Task: estimate the DFT (r2SCAN) result for L12 MnZn3.
Answer: interband ε2 (3 eV) 19 and interband ε2 (5 eV) 7.9

Q: What does r2SCAN+U+rVV10 give for Tl2Fe(CO3)2 (space group C2/m)?
A: The energy above hull is 20 meV/atom, the density is 6.54 g/cm³ and the formation energy with spin-orbit coupling is -1.369 eV/atom.